Computed values

1. TaNbW₂ (C2/c): PET-OMAD-S (machine-learned potential) enthalpy of formation -0.03 eV per atom
2. Pb₂TiMnO₆ (P4/mmm): GGA-PBE enthalpy of formation -1.80 eV per atom
3. orthorhombic tridymite (silica) (C222₁): GGA-PBEsol enthalpy of formation -2.88 eV per atom [experiment: SiO2 (crII): formation enthalpy -910.7 kJ/mol (298.15 K)]
4. AuAg₈In₂Sb (Amm2): GGA-PBE enthalpy of formation -0.01 eV per atom
5. AgGaTe₂ (silver gallium telluride) (I4̄2d): r²SCAN enthalpy of formation -0.34 eV per atom [experiment: formation enthalpy -119.6 kJ/mol, or -0.3099 eV/atom (298 K, EMF)]
6. La₂FeAlO₆ (Fm3̄m): GGA-PBE (remark: not the ground state) enthalpy of formation -2.80 eV per atom
7. HInO₂ (Pnnm): GGA-PBE (remark: doubtful: it includes the strain energy of another functional's geometry) enthalpy of formation -1.36 eV per atom
8. In₂Ni₂Ga₂O₉ (Pbam): PBE+U enthalpy of formation -1.50 eV per atom
9. zinc-blende SiSn: PET-OMat-S (machine-learned potential) enthalpy of formation 0.15 eV per atom
10. Sc₄InN₅ (R3̄m): GGA-PBEsol enthalpy of formation -1.60 eV per atom
11. vacancy-ordered double perovskite K2PtBr6 (Fm-3m): GGA-PBE enthalpy of formation -1.09 eV per atom [experiment: formation enthalpy -1040 kJ/mol (single crystal, 298 K)]
12. Mo₃Mn₃Pt₂ (P6̄m2): WC (remark: doubtful: it includes the strain energy of another functional's geometry) enthalpy of formation -0.09 eV per atom
13. Ga₂CO (P3m1): GGA-PBE enthalpy of formation -0.44 eV per atom
14. MoTiV2O8 (Cm): GGA-PBE (remark: doubtful: it includes the strain energy of another functional's geometry) enthalpy of formation -2.44 eV per atom
15. In5P3As2 (R3m): PET-OMat-S (machine-learned potential) enthalpy of formation -0.23 eV per atom
16. WSe3 (P4/ncc): r²SCAN (remark: doubtful: it includes the strain energy of another functional's geometry) enthalpy of formation -0.14 eV per atom
17. PtSSe (Cm), ordered Cm structure: PET-OMat-S (machine-learned potential) (remark: doubtful: it includes the strain energy of another functional's geometry) enthalpy of formation -0.35 eV per atom
18. SbB₃P₄ (Amm2): rVV10 enthalpy of formation 0.57 eV per atom
19. LiInO2 (P41212): DFT-LDA (remark: doubtful: it includes the strain energy of another functional's geometry) enthalpy of formation -1.89 eV per atom
20. SrCu₂PbSe₄ (Ama2): GGA-PBE enthalpy of formation -0.64 eV per atom
21. NbTi3Si3Ge (Pm): PET-OMAD-S (machine-learned potential) enthalpy of formation -0.54 eV per atom
22. YGaAl₂N₄ (P4̄2m): GGA-PBE enthalpy of formation -1.00 eV per atom
23. MgZn₄O₅ (R3m): SevenNet-l3i5+D3(BJ) (machine-learned potential) enthalpy of formation -1.69 eV per atom
24. In₃PAs₂ (P3m1): GGA-PBEsol enthalpy of formation -0.19 eV per atom